| crystal | space group | system | functional | remark | result |
|---|---|---|---|---|---|
| MoNbCN | R3m | under biaxial strain of -3% in the (0001) plane, other dimensions fixed | WC | - | density of electronic states g(E) within roughly 0.2 eV on either side of the Fermi level 0.419 states/eV per atom; average vF 5.507 10⁵ m/s; energy relative to the unstrained structure 47.25 meV atom⁻¹; mean in-plane stress σ∥ (positive = tensile) -23.96 GPa |
| Ag3IBr2 | P-3m1 | - | r²SCAN | - | directionally averaged hole effective mass (harmonic mean) 0.527 m₀; G_VRH 10.80 GPa; isotropic Young's modulus in the Voigt–Reuss–Hill (VRH) scheme 29.90 GPa; elastic constant C11 57.61 GPa; elastic constant C12 35.86 GPa |
| nickel(II) titanate | R3c | - | mBJ | - | theoretical Eg (direct) 2.875 eV |
| Al3InO6 | R3 | (0001)-plane biaxial strain: +2.4% | GGA-PBEsol | - | theoretical Eg (direct) 3.304 eV |
| Sn2ScKO6 | Amm2 | using the KScTi2O6 cell parameters | HSE03 | - | theoretical band gap 4.3 eV |
| SnGeSi6 | R3m | - | GGA-PBE | - | formation energy per atom 0.1 eV per atom |
| SnTiS2Se2 | - | 2D sheet | LDA | doubtful | workfunction 6.1 eV |
| LiSbSeTe | P3m1 | - | LDA | - | theoretical Eg (direct) 0.907 eV |
| Ga3In2P2As3 | Cm | (010)-plane biaxial strain: +0.5% | GGA-PBE | - | theoretical band gap 0.5 eV |
| LaYTe6 | Amm2 | +2.4% biaxial strain in the (001) plane, other dimensions held | PBE+D3(BJ) | - | mean in-plane stress σ∥ (positive = tensile) 3.294 GPa |
| ZnHg3SeTe3 | R3m | - | GGA-PBE | - | theoretical band gap 0.0 eV |
| WSb | P6_3/mmc | - | GGA-PBEsol | doubtful | density of electronic states g(E) within roughly 0.2 eV on either side of the Fermi level 0.482 states/eV per atom; average vF 3.733 10⁵ m/s |